Computed values

InBN2 in P-3m1; r2SCAN+rVV10; DOS within ~0.2 eV of EF 0.164 states/eV per atom
HfZrTi2O8 in C222, +2% uniaxial strain along [010], other dimensions held; GGA-PBEsol; ⟨dNN⟩ 1.991 Å; smallest first-neighbour distance of oxygen 1.982 Å; maximum distance from O to its first-shell neighbors 2.179 Å
chromium titanium tungsten nitride (CrTiWN3) in P-3m1, #164; GGA-PBEsol; net magnetization 0.3 μB/atom
Ti4CoNiCu2 in P4mm; GGA-PBE; net magnetization 0.1 μB/atom
strontium gallium antimonide (SrGaSb) in R3, #146; PET-OMAD-S (machine-learned potential); elastic stiffness c11 16.42 GPa; elastic stiffness c12 66.05 GPa; elastic stiffness c13 26.97 GPa; elastic stiffness c33 65.03 GPa; elastic stiffness c44 -3.40 GPa
magnesium cadmium zinc selenide (MgCdZnSe3) in P3m1, #156; LDA; V/N 25 Å³ per atom
Ti4Si3Ge in P2/m, +2% biaxial strain in the (100) plane, other dimensions held; WC; DOS within ~0.2 eV of EF 0.550 states/eV per atom
tin phosphide (Sn3P4) in P6_3/m, #176; PET-MAD-S 1.6 (machine-learned potential) (remark: without LO-TO splitting); ω_max(Γ) 381 cm^-1